First-principles data

crystal, symmetry, case, theory, mean distance to the nearest neighbour [Å], distance between the film's outermost nuclei [Å], shortest distance between two atoms [Å]
Cu3Ni, #187, "(11-20) surface, 3.7 Å film", DFT (PBEsol), 2.389, 2.406, 2.234
Al2CoMn2B2, #65, "(1 0 0) surface, 7.1 Å film", r2SCAN meta-GGA, 2.111, 6.106, 1.748